DFT results

We ran r2SCAN meta-GGA on chalcopyrite cadmium germanium arsenide (space group I-42d, No. 122) (ε_biax = -3.6% in the (100) plane) and found that its lattice constant c is 10.90 Å, its density is 5.701 g/cm³, its mean distance to the nearest neighbour is 2.468 Å, its shortest distance from Cd to its first shell of neighbours is 2.625 Å, its longest distance from Cd to its first shell of neighbours is 2.630 Å and its strain normal to the (100) plane is 3.699 %. In experiments on unstrained CdGeAs2 (I-42d), the density is 5.6 g/cm³ (crystalline state). In experiments on unstrained CdGeAs2 (tetragonal, I-42d), a = 5.943, c = 11.217 Å. We ran r2SCAN meta-GGA on triclinic magnesium pyrovanadate (remark: doubtful) and found that its hole mass (harmonic mean over directions) is 2.561 m_e.